Relaxed structures from a DFT study of the etch step (*Ge)2(*GeI)GeI + HI(g) → (*Ge)2GeI2 + *GeHI (HI breaking the Ge-Ge dimer bond) on Ge(100)-(2×1), with one I on each dimer atom

They can include metastable forms, forms that only their symmetry keeps from distorting, and reference structures, such as a clean host or a free molecule. Many lattices were held, and may come from another functional. Learned potentials proposed many of the starting structures, and made any amorphous part.

A slab (56 Ge, 17 H and 9 I atoms), relaxed in r2SCAN+rVV10 with the first 32 atoms held:
82
Lattice="11.3135 0 0 0 11.3135 0 0 0 27.5" pbc="T T F"
H 3.677 0.849 6.007
H 9.331 0.846 6
H 4.808 1.98 6.007
H 10.467 1.982 6
H 0.846 3.674 6
H 6.505 3.677 6.007
H 1.982 4.811 6
H 7.637 4.808 6.007
H 3.674 6.503 6
H 9.334 6.505 6.007
H 4.811 7.639 6
H 10.465 7.637 6.007
H 0.849 9.334 6.007
H 6.503 9.331 6
H 1.98 10.465 6.007
H 7.639 10.467 6
Ge 2.828 0 6.937
Ge 8.485 0 6.937
Ge 0 2.828 6.937
Ge 5.657 2.828 6.937
Ge 2.828 5.657 6.937
Ge 8.485 5.657 6.937
Ge 0 8.485 6.937
Ge 5.657 8.485 6.937
Ge 1.414 1.414 8.352
Ge 7.071 1.414 8.352
Ge 4.243 4.243 8.352
Ge 9.899 4.243 8.352
Ge 1.414 7.071 8.352
Ge 7.071 7.071 8.352
Ge 4.243 9.899 8.352
Ge 9.899 9.899 8.352
Ge 11.292 0.021 9.769
Ge 2.81 2.847 9.756
Ge 8.506 2.808 9.757
Ge 0.022 5.635 9.772
Ge 5.637 5.676 9.77
Ge 2.849 8.466 9.756
Ge 8.466 8.503 9.755
Ge 5.679 11.293 9.773
Ge 4.238 1.424 11.104
Ge 7.079 4.236 11.103
Ge 9.893 7.076 11.102
Ge 1.422 9.895 11.101
Ge 9.891 1.423 11.257
Ge 1.427 4.23 11.257
Ge 4.235 7.079 11.255
Ge 7.085 9.889 11.257
Ge 2.828 0.006 12.478
Ge 5.658 2.833 12.484
Ge 8.486 5.656 12.482
Ge -0.001 8.487 12.476
Ge 8.489 -0.001 12.72
Ge 0.002 2.825 12.72
Ge 2.833 5.654 12.717
Ge 5.66 8.483 12.715
Ge 1.459 1.325 14.038
Ge 6.984 1.455 14.028
Ge 4.333 4.201 14.038
Ge 9.861 4.33 14.031
Ge 7.115 6.983 14.033
Ge 1.327 7.112 14.018
Ge 9.991 9.855 14.031
Ge 4.203 9.989 14.019
Ge 3.31 2.351 15.239
Ge 8.006 3.305 15.225
Ge 8.966 8.008 15.231
Ge 2.361 8.953 15.216
Ge 5.088 0.563 15.348
Ge 10.748 6.227 15.35
Ge 6.231 5.092 15.36
Ge 0.582 10.734 15.352
I 8.858 2.397 17.427
I 3.241 8.03 17.389
I 8.122 8.911 17.424
I 2.512 3.235 17.456
I 5.327 0.279 17.844
I 10.999 5.927 17.842
I 6.029 5.372 17.861
I 0.363 11.021 17.853
H 7.007 2.704 19.723
I 6.248 2.773 21.156

A slab (56 Ge, 17 H and 9 I atoms), relaxed in r2SCAN+rVV10 with the first 32 atoms held:
82
Lattice="11.3135 0 0 0 11.3135 0 0 0 27.5" pbc="T T F"
H 3.677 0.849 6.007
H 9.331 0.846 6
H 4.808 1.98 6.007
H 10.467 1.982 6
H 0.846 3.674 6
H 6.505 3.677 6.007
H 1.982 4.811 6
H 7.637 4.808 6.007
H 3.674 6.503 6
H 9.334 6.505 6.007
H 4.811 7.639 6
H 10.465 7.637 6.007
H 0.849 9.334 6.007
H 6.503 9.331 6
H 1.98 10.465 6.007
H 7.639 10.467 6
Ge 2.828 0 6.937
Ge 8.485 0 6.937
Ge 0 2.828 6.937
Ge 5.657 2.828 6.937
Ge 2.828 5.657 6.937
Ge 8.485 5.657 6.937
Ge 0 8.485 6.937
Ge 5.657 8.485 6.937
Ge 1.414 1.414 8.352
Ge 7.071 1.414 8.352
Ge 4.243 4.243 8.352
Ge 9.899 4.243 8.352
Ge 1.414 7.071 8.352
Ge 7.071 7.071 8.352
Ge 4.243 9.899 8.352
Ge 9.899 9.899 8.352
Ge 2.822 2.839 9.745
Ge 11.299 0.008 9.767
Ge 8.508 2.803 9.755
Ge 0.016 5.65 9.767
Ge 5.63 5.686 9.765
Ge 2.848 8.471 9.768
Ge 8.462 8.492 9.753
Ge 5.67 11.307 9.787
Ge 4.232 1.444 11.143
Ge 7.073 4.245 11.082
Ge 9.886 7.081 11.122
Ge 1.421 9.895 11.128
Ge 9.889 1.396 11.242
Ge 1.447 4.243 11.205
Ge 7.051 9.851 11.24
Ge 4.254 7.096 11.27
Ge 5.652 2.906 12.51
Ge 8.486 5.622 12.483
Ge 11.295 8.496 12.516
Ge 2.857 11.289 12.517
Ge 0.058 2.812 12.625
Ge 2.82 5.675 12.69
Ge 8.462 11.254 12.668
Ge 5.668 8.471 12.788
Ge 6.944 1.39 13.921
Ge 9.94 4.282 13.916
Ge 1.486 1.366 13.994
Ge 1.334 7.105 14.035
Ge 4.312 4.293 14.08
Ge 7.207 6.972 14.088
Ge 9.953 9.874 14.078
Ge 4.162 9.94 14.153
Ge 8.274 2.989 15.085
Ge 3.317 2.409 15.246
Ge 5.066 0.591 15.346
Ge 10.772 6.116 15.308
Ge 9.079 7.976 15.333
Ge 2.186 8.99 15.315
Ge 0.536 10.862 15.328
H 7.234 4.075 15.432
Ge 5.738 5.743 15.638
I 5.303 8.076 16.687
I 8.877 1.717 17.146
I 2.715 3.482 17.444
I 10.622 5.192 17.663
I 1.866 7.994 17.651
I 8.866 8.764 17.726
I 0.745 0.196 17.779
I 5.304 0.187 17.842
I 6.381 4.758 17.923

A slab (56 Ge, 17 H and 9 I atoms), relaxed in r2SCAN+rVV10 with the first 32 atoms held:
82
Lattice="11.3135 0 0 0 11.3135 0 0 0 27.5" pbc="T T F"
H 3.677 0.849 6.007
H 9.331 0.846 6
H 4.808 1.98 6.007
H 10.467 1.982 6
H 0.846 3.674 6
H 6.505 3.677 6.007
H 1.982 4.811 6
H 7.637 4.808 6.007
H 3.674 6.503 6
H 9.334 6.505 6.007
H 4.811 7.639 6
H 10.465 7.637 6.007
H 0.849 9.334 6.007
H 6.503 9.331 6
H 1.98 10.465 6.007
H 7.639 10.467 6
Ge 2.828 0 6.937
Ge 8.485 0 6.937
Ge 0 2.828 6.937
Ge 5.657 2.828 6.937
Ge 2.828 5.657 6.937
Ge 8.485 5.657 6.937
Ge 0 8.485 6.937
Ge 5.657 8.485 6.937
Ge 1.414 1.414 8.352
Ge 7.071 1.414 8.352
Ge 4.243 4.243 8.352
Ge 9.899 4.243 8.352
Ge 1.414 7.071 8.352
Ge 7.071 7.071 8.352
Ge 4.243 9.899 8.352
Ge 9.899 9.899 8.352
Ge 11.292 0.021 9.772
Ge 8.507 2.807 9.756
Ge 2.808 2.85 9.756
Ge 0.02 5.635 9.77
Ge 5.636 5.679 9.772
Ge 2.847 8.466 9.756
Ge 8.465 8.507 9.756
Ge 5.678 11.292 9.769
Ge 4.237 1.421 11.098
Ge 7.083 4.237 11.101
Ge 9.892 7.077 11.099
Ge 1.419 9.89 11.102
Ge 9.89 1.425 11.258
Ge 1.422 4.235 11.257
Ge 4.233 7.084 11.256
Ge 7.079 9.891 11.256
Ge 2.828 0.001 12.474
Ge 5.66 2.829 12.473
Ge 8.489 5.659 12.481
Ge 11.311 8.482 12.479
Ge 8.482 0.004 12.718
Ge 11.312 2.831 12.718
Ge 2.825 5.662 12.716
Ge 5.656 8.49 12.716
Ge 1.456 1.327 14.019
Ge 6.982 1.464 14.028
Ge 4.329 4.202 14.015
Ge 9.859 4.334 14.032
Ge 7.113 6.989 14.024
Ge 1.324 7.116 14.033
Ge 9.987 9.86 14.025
Ge 4.201 9.993 14.025
Ge 3.299 2.359 15.218
Ge 8.005 3.316 15.223
Ge 8.957 8.015 15.231
Ge 2.355 8.968 15.226
Ge 5.083 0.58 15.345
Ge 6.218 5.093 15.334
Ge 0.57 10.746 15.343
Ge 10.741 6.234 15.353
I 2.405 3.206 17.412
I 3.209 8.144 17.444
I 8.857 2.516 17.451
I 8.09 8.816 17.456
I 5.382 0.331 17.84
I 5.914 5.336 17.827
I 0.259 11.009 17.835
I 11.032 5.994 17.851
H 8.449 0.015 19.263
I 8.492 0.063 20.882

A slab (56 Ge, 17 H and 9 I atoms), relaxed in r2SCAN+rVV10 with the first 32 atoms held:
82
Lattice="11.3135 0 0 0 11.3135 0 0 0 27.5" pbc="T T F"
H 3.677 0.849 6.007
H 9.331 0.846 6
H 4.808 1.98 6.007
H 10.467 1.982 6
H 0.846 3.674 6
H 6.505 3.677 6.007
H 1.982 4.811 6
H 7.637 4.808 6.007
H 3.674 6.503 6
H 9.334 6.505 6.007
H 4.811 7.639 6
H 10.465 7.637 6.007
H 0.849 9.334 6.007
H 6.503 9.331 6
H 1.98 10.465 6.007
H 7.639 10.467 6
Ge 2.828 0 6.937
Ge 8.485 0 6.937
Ge 0 2.828 6.937
Ge 5.657 2.828 6.937
Ge 2.828 5.657 6.937
Ge 8.485 5.657 6.937
Ge 0 8.485 6.937
Ge 5.657 8.485 6.937
Ge 1.414 1.414 8.352
Ge 7.071 1.414 8.352
Ge 4.243 4.243 8.352
Ge 9.899 4.243 8.352
Ge 1.414 7.071 8.352
Ge 7.071 7.071 8.352
Ge 4.243 9.899 8.352
Ge 9.899 9.899 8.352
Ge 11.291 0.022 9.77
Ge 2.808 2.849 9.756
Ge 8.506 2.807 9.756
Ge 0.022 5.634 9.77
Ge 5.634 5.679 9.77
Ge 2.847 8.467 9.756
Ge 8.465 8.505 9.756
Ge 5.678 11.293 9.77
Ge 4.236 1.422 11.101
Ge 7.076 4.235 11.099
Ge 9.892 7.076 11.098
Ge 1.418 9.894 11.101
Ge 9.889 1.424 11.259
Ge 1.423 4.232 11.258
Ge 4.231 7.082 11.256
Ge 7.08 9.89 11.256
Ge 2.825 0.004 12.477
Ge 5.655 2.83 12.479
Ge 8.485 5.655 12.475
Ge 11.31 8.486 12.475
Ge 8.483 0.001 12.72
Ge 11.312 2.828 12.721
Ge 2.825 5.659 12.717
Ge 5.654 8.487 12.715
Ge 1.454 1.325 14.033
Ge 6.98 1.458 14.029
Ge 4.325 4.2 14.027
Ge 9.851 4.329 14.03
Ge 7.114 6.986 14.018
Ge 1.32 7.115 14.024
Ge 9.985 9.854 14.027
Ge 4.193 9.987 14.021
Ge 3.3 2.356 15.235
Ge 8.001 3.307 15.228
Ge 8.956 8.01 15.229
Ge 2.35 8.958 15.226
Ge 5.078 0.568 15.338
Ge 6.224 5.094 15.332
Ge 10.737 6.228 15.345
Ge 0.568 10.739 15.349
I 3.222 8.077 17.416
I 8.092 8.888 17.422
I 8.822 2.462 17.452
I 2.481 3.203 17.461
I 5.329 0.27 17.835
I 5.985 5.385 17.83
I 11.007 5.946 17.839
I 0.301 11.029 17.842
H 5.428 2.797 19.585
I 5.532 2.837 21.201

A slab (56 Ge, 17 H and 9 I atoms), relaxed in r2SCAN+rVV10 with the first 32 atoms held:
82
Lattice="11.3135 0 0 0 11.3135 0 0 0 27.5" pbc="T T F"
H 3.677 0.848 6.007
H 9.331 0.846 6
H 4.808 1.98 6.007
H 10.467 1.982 6
H 0.846 3.674 6
H 6.505 3.677 6.007
H 1.982 4.811 6
H 7.637 4.808 6.007
H 3.674 6.503 6
H 9.334 6.505 6.007
H 4.811 7.639 6
H 10.465 7.637 6.007
H 0.848 9.334 6.007
H 6.503 9.331 6
H 1.98 10.465 6.007
H 7.639 10.467 6
Ge 2.828 0 6.937
Ge 8.485 0 6.937
Ge 0 2.828 6.937
Ge 5.657 2.828 6.937
Ge 2.828 5.657 6.937
Ge 8.485 5.657 6.937
Ge 0 8.485 6.937
Ge 5.657 8.485 6.937
Ge 1.414 1.414 8.352
Ge 7.071 1.414 8.352
Ge 4.243 4.243 8.352
Ge 9.899 4.243 8.352
Ge 1.414 7.071 8.352
Ge 7.071 7.071 8.352
Ge 4.243 9.899 8.352
Ge 9.899 9.899 8.352
Ge 5.675 11.302 9.733
Ge 11.292 0.017 9.75
Ge 8.507 2.821 9.781
Ge 2.809 2.864 9.77
Ge 5.637 5.674 9.771
Ge 11.312 5.654 9.773
Ge 2.857 8.453 9.77
Ge 8.47 8.479 9.776
Ge 4.27 1.426 11.083
Ge 7.074 4.262 11.14
Ge 1.395 9.882 11.082
Ge 9.926 1.423 11.246
Ge 9.865 7.036 11.179
Ge 7.042 9.89 11.201
Ge 1.434 4.302 11.253
Ge 4.242 7.044 11.279
Ge 2.831 0.005 12.4
Ge 5.691 2.811 12.501
Ge 0.034 8.44 12.497
Ge 8.422 5.647 12.638
Ge 8.495 11.258 12.614
Ge 0.037 2.878 12.682
Ge 5.636 8.508 12.697
Ge 2.846 5.66 12.809
Ge 1.553 1.408 13.925
Ge 7.046 1.363 13.944
Ge 9.938 9.807 13.943
Ge 4.087 9.944 13.975
Ge 4.352 4.104 14.102
Ge 9.888 4.27 14.098
Ge 7.07 7.126 14.157
Ge 1.372 7.177 14.17
Ge 0.422 10.957 15.09
Ge 5.188 0.394 15.186
H 7.056 4.161 15.247
Ge 8.148 3.027 15.32
Ge 3.441 2.193 15.367
Ge 10.779 6.165 15.357
Ge 9.056 8.02 15.389
Ge 2.159 9.205 15.387
Ge 5.654 5.653 15.55
I 3.408 6.234 16.673
I 11.059 1.003 17.1
I 5.892 10.417 17.24
I 11.219 5.325 17.707
I 7.836 2.416 17.755
I 6.941 5.956 17.756
I 9.308 8.889 17.763
I 3.295 2.511 17.873
I 2.198 9.348 17.943
